| Crystal | Symmetry | Functional | Shear modulus of elasticity [GPa] | Young's modulus [GPa] |
|---|---|---|---|---|
| Hg$_{4}$Ti$_{6}$Ta$_{4}$O$_{25}$ | P2 | r²SCAN+U | 50 | 128 |
| Ti$_{4}$As$_{3}$ | I$\bar{4}$3d | r²SCAN | 77 | 196 |
| LiAlTe2 | P-4m2 | r²SCAN+rVV10 | 14 | 38 |
| Sc9ThN10 | P4/m | r²SCAN | 139 | 338 |
| K2Sc6Te9 | P-3m1 | r²SCAN+rVV10 | 25 | 62 |
| Ni$_{4}$Ge$_{3}$Si | P2$_{1}$/m | r²SCAN | 75 | 195 |
| Ni3Ru2Al6 | Immm | LDA | 104 | 261 |
| LaMo6S8 | R-3 | r²SCAN | 46 | 117 |